Simulation summary

[r2SCAN meta-GGA] Ca₃Pt₂ [R3̄]: magnetization M = 0.00 Bohr magnetons per atom